Simulation summary

orthorhombic Ni8Zn5HgGe2 in Cmmm, orthorhombic, under biaxial strain of +1.6% in the (001) plane | DFT (PBEsol) | density of states within about 0.4 eV of the Fermi energy: 0.490 states/eV per atom | elastic strain energy: 1.705 meV per atom | direction-averaged in-plane stress σip (positive for tension): 2.072 GPa
trigonal NiCu10Al3 in P3m1, trigonal, at 8 GPa | DFT (PBEsol) (remark: doubtful) | density of states within about 0.4 eV of the Fermi energy: 0.392 states/eV per atom
Ni2Pd2GeSi in P4/mmm | WC | density of states within about 0.4 eV of the Fermi energy: 0.466 states/eV per atom
monoclinic CaY2Au2AgIn3 in Cm, monoclinic | hybrid DFT (HSE06) | density of states within about 0.4 eV of the Fermi energy: 0.375 states/eV per atom
tetragonal Zr4NiGa in P4/mcc, tetragonal, at 12 GPa | hybrid DFT (HSE06) | density of states within about 0.4 eV of the Fermi energy: 0.786 states/eV per atom
tetragonal Co2Ni2GeSi in P4/mmm, tetragonal | TASK | density of states within about 0.4 eV of the Fermi energy: 0.772 states/eV per atom
trigonal Ti3VSe3Te5 in P3m1, trigonal | r2SCAN+rVV10 | density of states within about 0.4 eV of the Fermi energy: 0.431 states/eV per atom | spin polarisation near the Fermi level: 14.52 % | maximum site-projected spin moment: 1.315 Bohr magnetons
tetragonal NiO in I4/mmm, tetragonal, parallel spins | rev-vdW-DF2 | density of states within about 0.4 eV of the Fermi energy: 0.835 states/eV per atom | spin polarisation near the Fermi level: -18.36 % | maximum site-projected spin moment: 1.064 Bohr magnetons; vs measured: NiO (Fm-3m): ordered moment = 1.77 μB (for Ni)